Simulation summary

[AM05] ScTa3Ag4 in I4mm: density of electronic states g(E) within roughly 0.2 eV on either side of the Fermi level = 0.617 states/eV per atom
[DFT-LDA] Co4Ti3Fe in No. 229: density of electronic states g(E) within roughly 0.2 eV on either side of the Fermi level = 1.380 states/eV per atom, electron spin polarization in an energy window around E_F = -56.74 %, largest local magnetic moment (spin contribution) = 2.213 Bohr magnetons
[WC+SOC] YAgAu2 in No. 123: density of electronic states g(E) within roughly 0.2 eV on either side of the Fermi level = 0.608 states/eV per atom, mean Fermi speed = 5.350 10⁵ m/s
[hybrid DFT (HSE06)] AuGa in P-6m2: density of electronic states g(E) within roughly 0.2 eV on either side of the Fermi level = 0.233 states/eV per atom, mean Fermi speed = 13.79 10⁵ m/s
[AM05] Pd4Se in P-421c, +3.6% uniaxial strain along [001], other dimensions held: density of electronic states g(E) within roughly 0.2 eV on either side of the Fermi level = 0.478 states/eV per atom, strain-induced change in total energy = 11.30 meV/atom, uniaxial stress (tension positive) = 6.254 GPa
[r2SCAN+rVV10] AuZn5 in No. 189, -1.5% (0001) biaxial strain: density of electronic states g(E) within roughly 0.2 eV on either side of the Fermi level = 0.190 states/eV per atom, strain-induced change in total energy = 4.602 meV/atom, direction-averaged in-plane stress σ_ip (positive for tension) = -3.105 GPa
[HSEsol] MgScTi in No. 107: density of electronic states g(E) within roughly 0.2 eV on either side of the Fermi level = 0.380 states/eV per atom, mean Fermi speed = 4.651 10⁵ m/s
[DFT (PBEsol)] Cu3Co in No. 47 (remark: doubtful): density of electronic states g(E) within roughly 0.2 eV on either side of the Fermi level = 0.845 states/eV per atom, largest local magnetic moment (spin contribution) = 1.484 Bohr magnetons
[DFT (PBEsol)] MgCdZn2 in No. 139: density of electronic states g(E) within roughly 0.2 eV on either side of the Fermi level = 0.316 states/eV per atom, isotropic shear modulus μ (Hill approximation) = 13.81 GPa, aggregate Young's modulus Y (VRH) = 38.58 GPa, C11 = 95.66 GPa, C12 = 35.11 GPa, C13 = 55.40 GPa
[PBEsol+SOC] awaruite (Ni3Fe), uniaxial strain ε = -1% along [110]: density of electronic states g(E) within roughly 0.2 eV on either side of the Fermi level = 0.789 states/eV per atom, largest local magnetic moment (spin contribution) = 2.849 Bohr magnetons, maximum on-site orbital magnetic moment (absolute value) = 0.056 Bohr magnetons; vs measured: unstrained Ni3Fe (Cu3Au type (L1_2), Pm-3m): ordered moment = 2.97 μB (for Fe, 298 K, neutron diffraction and magnetization)
[hybrid DFT (HSE06)] PdTe2 in P-3m1, -2% uniaxial strain along [11-20]: density of electronic states g(E) within roughly 0.2 eV on either side of the Fermi level = 0.379 states/eV per atom, mean Fermi speed = 7.141 10⁵ m/s, strain-induced change in total energy = 2.949 meV/atom, uniaxial stress (tension positive) = -1.845 GPa
[LDA (VWN)] MgZrAuAg in F-43m: density of electronic states g(E) within roughly 0.2 eV on either side of the Fermi level = 0.473 states/eV per atom, mean Fermi speed = 4.884 10⁵ m/s
[MS-PBEl] Mo2AlRh in No. 65, in the Mo2IrRh lattice: density of electronic states g(E) within roughly 0.2 eV on either side of the Fermi level = 0.708 states/eV per atom, mean Fermi speed = 3.875 10⁵ m/s
[DFT (PBEsol)] Ni2CuIn in P4/mmm: density of electronic states g(E) within roughly 0.2 eV on either side of the Fermi level = 0.337 states/eV per atom, mean Fermi speed = 4.445 10⁵ m/s, isotropic shear modulus μ (Hill approximation) = 70.83 GPa, aggregate Young's modulus Y (VRH) = 185.8 GPa, C11 = 232.4 GPa, C12 = 116.3 GPa
[DFT (PBEsol)] Ga4AlN2As3 in No. 160, -0.5% (0001) biaxial strain: density of electronic states g(E) within roughly 0.2 eV on either side of the Fermi level = 0.121 states/eV per atom, strain-induced change in total energy = 0.479 meV/atom, direction-averaged in-plane stress σ_ip (positive for tension) = -0.871 GPa
[hybrid DFT (HSE06)] V3In in Cmmm: density of electronic states g(E) within roughly 0.2 eV on either side of the Fermi level = 0.812 states/eV per atom, mean Fermi speed = 3.394 10⁵ m/s
[HSEsol] Sn2Si3C4Ge in No. 160, under 6 GPa pressure: density of electronic states g(E) within roughly 0.2 eV on either side of the Fermi level = 0.088 states/eV per atom
[optB86b-vdW] W5Mo3 in P4/mmm: density of electronic states g(E) within roughly 0.2 eV on either side of the Fermi level = 0.485 states/eV per atom
[DFT-LDA] MgTiGa2 in No. 123, in the MgZrGa2 lattice: density of electronic states g(E) within roughly 0.2 eV on either side of the Fermi level = 0.462 states/eV per atom, mean Fermi speed = 4.715 10⁵ m/s
[BEEF-vdW] TiNb2Ru3 in No. 123: density of electronic states g(E) within roughly 0.2 eV on either side of the Fermi level = 1.025 states/eV per atom
[DFT-LDA] Hf2MoPt in No. 225: density of electronic states g(E) within roughly 0.2 eV on either side of the Fermi level = 0.346 states/eV per atom, mean Fermi speed = 4.836 10⁵ m/s
[WC] Ag2ZnPbTe4 in No. 121, under 1 GPa pressure: density of electronic states g(E) within roughly 0.2 eV on either side of the Fermi level = 0.350 states/eV per atom
[HSE03] Pt2CuAl in No. 99: density of electronic states g(E) within roughly 0.2 eV on either side of the Fermi level = 0.281 states/eV per atom, mean Fermi speed = 6.200 10⁵ m/s
[DFT (r2SCAN)] Hf3VC4 in No. 221: density of electronic states g(E) within roughly 0.2 eV on either side of the Fermi level = 0.298 states/eV per atom